Computed values

We ran r2SCAN on HSE06 geometries on Ca on Al's site next to N on O's site in α-Al2O3 in R-3c (charge -1, spin 1/2, about C1 symmetry, nucleus: Ca with 5 O at 2.07 to 2.29 Å and 1 N at 2.31 Å, part of the defect, 2.31 Å from the atom with the most spin) and found that its ⁴³Ca quadrupolar coupling constant C_Q is -4.44 MHz and its atomic spin population (Voronoi partitioning) is 0.028 electrons.
When a complex of Fe at the Ga position and Ca at the Ga position in GaN (charge 0, spin 2, about Cs symmetry, nucleus: Ca with 4 N at 2.21 to 2.28 Å, part of the defect, 3.15 Å from the atom with the most spin) is calculated with r2SCAN on HSE06 geometries, the ⁴³Ca quadrupolar coupling constant C_Q is -1.54 MHz and the atomic spin population (Voronoi partitioning) is 0.001 electrons.
When a complex of Ta at the Zr position and Ca at the Zr position in monoclinic ZrO2 in #14 (charge -2, spin 1/2, about C1 symmetry, nucleus: Ca with 7 O at 2.22 to 2.43 Å, part of the defect, 3.31 Å from the atom with the most spin) is calculated with r2SCAN on HSE06 geometries, the ⁴³Ca quadrupolar coupling constant C_Q is -1.62 MHz and the atomic spin population (Voronoi partitioning) is 0.001 electrons.
We ran PBEsol on HSE06 geometries on a complex of an interstitial H atom and Ca at the Y position in cubic Y2O3 (charge -1, spin 1/2, on the Y site with 6 O at a mean 2.28 Å, about C1 symmetry, nucleus: Ca with 6 O at 2.36 to 2.38 Å, part of the defect, 4.15 Å from the atom with the most spin) (remark: this charge is never the stable one) and found that its ⁴³Ca quadrupolar coupling constant C_Q is -3.56 MHz and its atomic spin population (Voronoi partitioning) is 0.005 electrons.